First-principles data

r²SCAN+rVV10 predicts that single Cd atom on freestanding pristine monolayer 1T-PtS$_2$ (remark: this method missed its lab check; may not be converged) has an E$_{sheet}$ + E$_{free}$ atom − E$_{sheet}$+atom at the most stable site of 0.31 eV and an E$_f$ at the lowest-energy site (μ_Cd = bulk Cd) of 1.02 eV. HSE06+rVV10 on r²SCAN+rVV10 geometries predicts that single Re atom on freestanding pristine monolayer 1T-SnS$_2$ (remark: the same calculation in r2SCAN+rVV10 missed its lab check; a lower state that displaces an atom of the sheet isn't counted) has an E$_{sheet}$ + E$_{free}$ atom − E$_{sheet}$+atom at the most stable site of 4.65 eV.